Computed values

amorphous HfO2 sandwiched between TiN(001) electrodes, O atom (bonded to 3 Hf at 2.07 to 2.18 Å; 4.1 Å into the amorphous HfO2 from the electrode's outer plane) in a stack; LAK ΔSCF on r²SCAN geometries (remark: atoms' shifts narrowly missed their lab check; one small model of the interface; the stack has a lower, rebuilt form; the oxide's binding energies are probably too high); core-level O 1s binding energy (from the Fermi level, calibrated to one measured line) 531.23 eV